DFT results

alpha-cristobalite SiO₂ (101) surface carrying 4.9 × 10¹⁴ single silanols/cm², band of the Si-O stretch of O bonded to Hf and Si (mixed with the Hf-O stretch of O bonded to Hf and Si; one mode per cell) at the reacting site before the step O-Hf(C5H5)(NMe2)2* → O-HfH(C5H5)(NMe2)* + MeN=CH2 (earlier: HfCp(NMe2)3 binds at O-H and loses NMe2 as HNMe2), in-plane cell area of 1.6 nm²
functional: PBEsol
remark: such values missed their lab check in r2SCAN+rVV10
harmonic wavenumber: 1017 cm-1